With transition-state theory on optB88-vdW//r²SCAN+rVV10 (no better than guessing on published processes), we obtain for the initial uptake of dimethylbis(methylcyclopentadienyl)hafnium with no inhibitor on bare Cu(111) as against amorphous HfO$_{2}$ with 6.7 × 10¹⁴ OH/cm² (precursor gas at 10 Pa) (remark: r2SCAN+rVV10 missed its lab check on sticking probabilities; first steps on ideal surfaces, not a film's selectivity; one patch of a glass that a learned potential made; the limits are for a further step that takes 1 s or no time; this approach missed its lab check on selectivity; uptake on Cu(111) may be too high; uptake on HfO2 is rough) a lower bound on the orders of magnitude by which uptake is faster on Cu(111) than on HfO$_{2}$ at 150 °C of -8.4, a lower bound on the orders of magnitude by which uptake is faster on Cu(111) than on HfO$_{2}$ at 250 °C of -6.3, a lower bound on the orders of magnitude by which uptake is faster on Cu(111) than on HfO$_{2}$ at 350 °C of -4.9, a maximum log10 ratio of uptake rates, Cu(111) over HfO$_{2}$, at 150 °C (upper bound) of -4.9, a maximum log10 ratio of uptake rates, Cu(111) over HfO$_{2}$, at 250 °C (upper bound) of -3.9 and a maximum log10 ratio of uptake rates, Cu(111) over HfO$_{2}$, at 350 °C (upper bound) of -3.1.